formula, case, method, remark, zinc-67 quadrupolar coupling C_Q [MHz], asymmetry ηQ of the quadrupole coupling tensor
amorphous InGaZnO4 of low density (4.75 g/cm³), "Zn atom (bonded to 4 O; 3.84 Å from the defect) at an O vacancy (charge 0; the missing O was bonded to 1 In and 2 Ga; nearest metals In at 1.6 Å, Ga at 1.6 Å, Ga at 2.5 Å, Ga at 3.3 Å and Ga at 3.6 Å)", DFT (r2SCAN), such values missed their lab check; a learned potential made the glass; includes a lasting rearrangement of the glass, 31.8, 0.17